Computed values

Ga6P2AsSb3 (Pm), neutral Ga vacancy (site 1 of 6), 24-atom cell, from the pure elements
functional: r²SCAN
remark: doubtful: it includes the strain energy of another functional's geometry
formation energy E_f: 2.0 eV

cubic Bi2Pt, neutral interstitial Bi, 24-atom supercell, Bi-rich conditions
functional: PET-OMat-S (machine-learned potential)
formation energy E_f: 1.9 eV

Al3P2As (P3m1), neutral Al-on-P antisite (site 2 of 2), under -1.2% of biaxial strain in the (0001) plane ({111} on the underlying cubic axes), 24-atom cell, from the pure elements
functional: rSCAN
remark: doubtful: it includes the strain energy of another functional's geometry
formation energy E_f: 4.3 eV

rock-salt PbSe (Fm-3m), neutral Se-site vacancy, 32-atom supercell, Se-rich conditions
functional: PW91
remark: doubtful
formation energy E_f: 2.2 eV

CHf4N3 (I4/mmm), neutral interstitial C, relative to the pure elements, supercell of 32 atoms
functional: r²SCAN
formation energy E_f: 4.6 eV

half-Heusler LuNiSb (F-43m), neutral Ni vacancy, 24-atom cell, from the pure elements
functional: AM05
formation energy E_f: 0.8 eV

AsKMn (P4/nmm), neutral O interstitial, relative to the pure elements, supercell of 24 atoms
functional: GGA-PBE
remark: doubtful: it includes the strain energy of another functional's geometry
formation energy E_f: -0.3 eV

W2Ge3 (I4/mmm), neutral W vacancy, 25-atom cell, Ge-rich
functional: GGA-PBE
remark: doubtful: it includes the strain energy of another functional's geometry
formation energy E_f: 1.3 eV

Al6TiW (P4/mmm), neutral W-on-Ti antisite, relative to the pure elements, supercell of 32 atoms
functional: RPBE
remark: doubtful: it includes the strain energy of another functional's geometry
formation energy E_f: 1.1 eV

Ge3Si8Sn (P1), neutral Si-site vacancy (site 5 of 8), relative to the pure elements, supercell of 24 atoms
functional: r²SCAN
formation energy E_f: 2.1 eV

Mo3ReS8 (Imm2), neutral S-site vacancy (site 4 of 4), relative to the pure elements, supercell of 24 atoms
functional: optB88-vdW
remark: doubtful: it includes the strain energy of another functional's geometry
formation energy E_f: 2.0 eV

Mg2GaAl3O8 (Cm), neutral O vacancy (site 1 of 8), 28-atom cell, from the pure elements
functional: TPSS
remark: doubtful: it includes the strain energy of another functional's geometry
formation energy E_f: 6.3 eV